DFT results

formula	symmetry	system	theory	remark	result
ruthenarsenite (ruthenium monoarsenide)	-	-	r2SCAN meta-GGA	-	E_f -0.31 eV per atom
CoBe3 intermetallic	No. 221	(110) face, non-spin-polarized	DFT (PBE)	-	work function φ 4.63 eV
silicon (001) face modified by adding 3 Ge and 2 H and removing 1 Si (structure no. 980025)	-	-	our DFT code (PBEsol)	-	energy relative to the starting structure -0.27 eV
solid solution of 25 mol% AlAs in GaAs, Be-doped at a level of 10^18.35 cm⁻³, grown under hydrogen (10^−1 bar, 400 °C, anion share 1) and thermally annealed at 400 °C	-	-	our DFT code (r2SCAN)	in holes, at the solubility limit	doping limit in cm⁻³ (log10) 18.55
LaB2N3	No. 20	-	r2SCAN+rVV10	-	E_f -1.52 eV per atom
barium ruthenium phosphide (BaRuP)	No. 129	-	r2SCAN+rVV10	-	atomic volume 26.9 Å³ per atom
ThPd3 intermetallic	No. 194	-	r2SCAN meta-GGA	-	E_f -0.94 eV per atom
homoepitaxial growth of Rh on Rh(100) at 535 K with a flux of 0.1 ML s⁻¹	-	-	PBE barriers and bonds in kinetic Monte Carlo	-	log10 island density (cm^-2) 12.75; seed-layer fraction not covered at 1 monolayers 12.1 %
Pt/Ru(0001) with an interlayer of Ni (200 °C)	-	-	VASP (RPBE)	-	lowest second-layer exchange energy 0.29 eV; M-CO stretch of top-site CO 456 1/cm; desorption temperature 272 K; adsorbed CO coverage 0.007 ML
ScZn2Mg6LiO10	No. 12	-	r2SCAN meta-GGA	-	E_hull (compound itself excluded from the hull) 31 meV atom⁻¹
4H-SiC crystal grown in hydrogen (10^−1 bar, 1400 °C, anion share 0.5) with Al incorporated at 10^17 cm⁻³ and then heat-treated at 1200 °C	-	-	HSE06 defect energies in mass action	hydrogen from H2 or its compound with the anion, whichever gives it the lower chemical potential	log₁₀ of the free-hole density n_h in cm⁻³ 16.39; supersaturation in energy terms -1.23 eV
(001) TaS2I2 surface	No. 12	-	r2SCAN+rVV10	-	semilocal ionization energy 5.30 eV; CBM depth below vacuum (semi-local functional) 3.78 eV